DFT results

A Lu atom occupying a Hf lattice site next to a F atom occupying an O lattice site (Lu(Hf)–F(O)) in baddeleyite-type HfO₂ (charge +1, spin 1/2, on the O site with 3 Hf at a mean 2.08 Å, about C1 symmetry, nucleus: Hf with 7 O at 2.06 to 2.18 Å, 2.13 Å from the atom with the most spin) was studied in DD-PBE0 on HSE06 geometries (remark: the isotropic part lacks core polarization), where its ¹⁷⁷Hf isotropic hyperfine parameter a_iso equals -20.1 MHz and its dipolar ¹⁷⁷Hf hyperfine coupling constant T (A∥ = a_iso + 2T) equals 0.83 MHz.
Reacted NiCp2 (split into C5H5Ni (on N) and C5H5 (on Ti)) on bare TiN(100) (coverage 0.86 per nm²) was studied in r2SCAN on r2SCAN+rVV10 geometries (remark: other products may be lower), where its work function after adsorption equals 3.61 eV.